DFT results

Formula; Space group; System; expt.; Theory; Remark; Result
FeCu7; I4/mmm; -; -; hybrid DFT (HSE06); without LO-TO splitting; top zone-centre optical mode 238 cm^-1
MnGaAl3; Imma; spins alternating (110) planes; -; DFT (PBEsol); -; "average DOS within approximately ±0.2 eV of the Fermi level 0.551 states/eV per atom; max. atomic spin moment m_s 0.000 μ_B; energy relative to the FM-initialized state 11.24 meV per Mn atom"
CoRb2F4; I4/mmm; +2% [110] uniaxial strain, lateral dimensions fixed; -; DFT (PBEsol); -; "average DOS within approximately ±0.2 eV of the Fermi level 0.786 states/eV per atom; spin polarisation near the Fermi level -100 %; max. atomic spin moment m_s 2.673 μ_B; energy difference ΔE with respect to the unstrained lattice 1.140 meV atom⁻¹; uniaxial stress (+ tensile, − compressive) 1.455 GPa"
RbCuC2; P42/mmc; -; -; DFT (PBEsol); doubtful; directionally averaged hole effective mass (harmonic mean) 1.065 m0
Li5HF4; R-3m; -; -; HSE06+BSE; -; "E_b (lowest direct exciton) 1.828 eV; energy of the first bright exciton 5.226 eV; 589 nm refractive index with excitonic contributions included 1.605"
51R-silicon carbide; -; +3.6% [0001] uniaxial strain, lateral dimensions fixed; unstrained SiC (α, wurtzite, P63mc): electron mass 0.6 m_e; DFT (PBEsol); doubtful; m_e* 0.50 m0
Ti2SrEuO6; I-42m; at 2 gigapascals; -; DFT (PBEsol); -; "lattice parameter a 5.435 Å; c-axis lattice parameter 7.820 Å; mass density 6.200 g/cm^3; mean NN distance 2.066 Å; d_min(Sr–first shell) 2.558 Å; longest Sr–X distance (X = first-shell neighbor) 2.949 Å"
CdAu6Mn; C2/m; -; -; MACE-MPA-0 (machine-learned potential); -; enthalpy of formation -0.11 eV/atom
Mn2La2O5; Pbam; shear strain of +1.5% between the [001] and [010] directions; -; SevenNet-0 (machine-learned potential); -; "energy difference ΔE with respect to the unstrained lattice 0.353 meV atom⁻¹; τ_shear 0.500 GPa"
Al2Ga2Sc3N7; R3m; uniaxial [11-20] strain of -1.2%; -; hybrid DFT (HSE06); -; V/N 9.8 Å³ per atom
Nb3B2; P4/mbm; -; -; hybrid DFT (HSE06); -; enthalpy of formation -0.79 eV/atom
In4P; P-3m1; -; -; PET-MAD-S 1.6 (machine-learned potential); -; "C44 5.09 GPa; Hill-averaged Poisson ratio 0.395; longitudinal sound velocity v_l (polycrystalline) 2.976 km s⁻¹; v_t (polycrystal) 1.242 km s⁻¹; θ_D from the mean sound velocity 142.2 K"
Ta2Te8ICl; C2; -; -; DFT (LDA); -; directionally averaged hole effective mass (harmonic mean) 0.574 m0
chromium gallium carbide MAX phase; P63/mmc; uniaxial [0001] strain of +3%; unstrained Cr2GaC (Cr2AlC type, P63/mmc): band gap 0 eV (a metal, no gap); DFT (PBEsol); -; calculated E_g 0.00 eV
AlIn4P3As2; I-4m2; -; -; DFT (PBEsol); -; m_e* 0.05 m0
ZnMg3S4; P-43m; -; -; DFT (PBEsol); -; "arithmetic mean of the Voigt and Reuss shear moduli 14.71 GPa; aggregate Young's modulus Y (VRH) 37.39 GPa; C11 48.79 GPa; C12 16.44 GPa; C44 13.81 GPa"